Computed values

MgZnO₂ (P6̄m2) was studied in DFT (r2SCAN), where its energy relative to the most stable decomposition products equals 59 meV per atom.
Within r2SCAN+rVV10, Li3PbBi3ZnCl16 (P-4) is found to have an energy relative to the most stable decomposition products of 23 meV per atom.
TaCo₃ (P6₃/mmc) was studied in DFT (r2SCAN), where its energy relative to the most stable decomposition products equals 25 meV per atom and its density of states at the Fermi energy equals 0.60 per eV per atom.
Ca₂TiNbO₆ (P2₁/c) was studied in DFT (r2SCAN), where its energy relative to the most stable decomposition products equals 13 meV per atom and its E_coh per atom equals 6.50 eV/atom.
Within DFT (r2SCAN), In₆SnO₇(OH)₇ (P1) is found to have an energy relative to the most stable decomposition products of 31 meV per atom.
Within DFT (r2SCAN), Ac₂BeO₄ (P2₁/c) is found to have an energy relative to the most stable decomposition products of 3 meV per atom.
Within DFT (r2SCAN), Sc₃Cu₃Sb₄ (I4̄3d) (remark: with spin-orbit coupling) is found to have an energy relative to the most stable decomposition products of 53 meV per atom.
Within r2SCAN0, Rb3ReO5 (P-1) is found to have an energy relative to the most stable decomposition products of 36 meV per atom.